compound; space group; functional; remark; result
R-3m MgAl2Se4(0001) on Fd-3m Si(100), fit 3; -; r2SCAN+rVV10; -; "work of separation W_sep 0.246 J m-2; shortest distance across the interface 3.36 Å; interface dipole potential -0.657 eV"
Cu(100) (Fm-3m)/CaTe(100) (Fm-3m) stack; -; r2SCAN+rVV10; this method failed a lab check: work of separation; work of separation W_sep 1.12 J m-2
Im-3m Ta(110) on P-3m1 CaMg2As2(10-11); -; r2SCAN+rVV10; -; "shortest distance across the interface 2.73 Å; interface dipole potential 2.56 eV"
chalcopyrite BeSnAs2; -; HSE06 hybrid DFT; -; computed energy gap 1.3 eV
TiC(100) (Fm-3m) contact to CdS(110) (F-43m); -; r2SCAN+rVV10 with HSE06 band edges; this method failed a lab check: a barrier's change between two metals on one substrate; "Schottky barrier Φ_n 0.849 eV; Schottky barrier Φ_p 1.26 eV"
Ti4N5; I4/m, #87; r2SCAN meta-GGA; -; magnetic moment per atom 0.0 Bohr magnetons per atom
R-3m RbTmO2(0001) on Pm-3m KTaO3(100); -; r2SCAN+rVV10; -; "work of separation W_sep 0.328 J m-2; shortest distance across the interface 2.61 Å; interface dipole potential -0.593 eV"
NiB(111) (Cmcm)/AlGaN2(110) (Pmc21) [wurtzite (10-10)] stack, fit 2; -; r2SCAN+rVV10; -; "shortest distance across the interface 1.46 Å; interface dipole potential 0.950 eV"
Fm-3m Pd(111) on Imma MgB7(011); -; r2SCAN+rVV10 with HSE06 band edges; this method failed a lab check: a barrier's change between two metals on one substrate; "Schottky barrier Φ_n 1.16 eV; Schottky barrier Φ_p 0.991 eV"
TaNbTe4; P1, #1; r2SCAN+rVV10; -; formation energy from the elements -0.5 eV per atom
Pnma SrHfO3(010) on Fd-3m Ge(100); -; r2SCAN+rVV10; -; "work of separation W_sep 1.14 J m-2; shortest distance across the interface 1.87 Å; interface dipole potential -1.12 eV"
Cmc21 Bi2GeO5(100) on I-4 Cu2ZnSnS4(100); -; r2SCAN+rVV10; -; shortest distance across the interface 1.94 Å
InGaAs2(110)/Hf interface; -; r2SCAN with HSE06 band edges; "this method failed a lab check: a barrier's change between two contacts on one III–V crystal; this method failed a lab check: a barrier's change between two nitrides or other such compounds on Si or Ge"; "Schottky barrier Φ_n -0.101 eV; Schottky barrier Φ_p 0.620 eV"
2D heterostructure HgI2/InSe; -; r2SCAN+rVV10; -; "binding energy E_b 9.20 meV/Å²; van der Waals gap 3.56 Å; interface dipole energy 0.0117 eV"
P2/c ZnWO4(110) on Pm-3m BaSnO3(110); -; r2SCAN+rVV10; -; "work of separation W_sep 1.49 J m-2; shortest distance across the interface 1.84 Å; interface dipole potential 1.72 eV"
I41md TaP(101) on I41/amd YPO4(100); -; r2SCAN+rVV10; this method failed a lab check: work of separation; work of separation W_sep 1.36 J m-2
Ca2Pt3O8(0001) (R-3m)/MoS2(0001) (R3m) stack; -; r2SCAN+rVV10 with HSE06 band edges; -; "VBO (Ca2Pt3O8 − MoS2) -0.129 eV; CBO (Ca2Pt3O8 − MoS2) 1.42 eV"
HfSiS–ML WSe2 interface; -; r2SCAN+rVV10; -; "unrelaxed separation energy per unit area 0.303 J m-2; equilibrium interlayer distance d_eq 3.43 Å; work function Φ of the contact 4.70 eV; shift of the vacuum level caused by the 2D overlayer 0.0329 eV"
NdCd(110) (Pm-3m) contact to Ba2ZnAs2(010) (Ibam); -; r2SCAN+rVV10 with HSE06 band edges; "this method failed a lab check: a barrier's change between two metals on one substrate; 4f levels left out"; "Schottky barrier Φ_n 0.156 eV; Schottky barrier Φ_p 0.960 eV"
I4/mmm Ba4As2O(001) on Fm-3m CaS(100), fit 2; -; r2SCAN+rVV10; -; "work of separation W_sep 0.471 J m-2; shortest distance across the interface 3.13 Å; interface dipole potential -0.265 eV"
Na(110) (Im-3m)/CaMg2Sb2(0001) (P-3m1) stack; -; r2SCAN+rVV10; this method failed a lab check: work of separation; work of separation W_sep 0.523 J m-2
GaSb/In0.375Al0.4375Ga0.1875As0.4375Sb0.5625 on GaSb(001); -; HSE06 with spin–orbit coupling; -; "CBO (In0.375Al0.4375Ga0.1875As0.4375Sb0.5625 − GaSb) -0.0761 eV; VBO (GaSb − In0.375Al0.4375Ga0.1875As0.4375Sb0.5625) 0.390 eV; computed band gap of GaSb 0.589 eV; computed band gap of In0.375Al0.4375Ga0.1875As0.4375Sb0.5625 0.903 eV"
MgB2(10-10) (P6/mmm) contact to ThO2(111) (Fm-3m), fit 2; -; r2SCAN+rVV10 with HSE06 band edges; this method failed a lab check: a barrier's change between two metals on one substrate; "Schottky barrier Φ_n 1.67 eV; Schottky barrier Φ_p 4.36 eV"
Sc6SeO12(0001); R-3, #148; G0W0@r2SCAN, with the vacuum from r2SCAN; -; "G0W0 ionization potential 8.34 eV; electron affinity from one-shot GW 3.29 eV"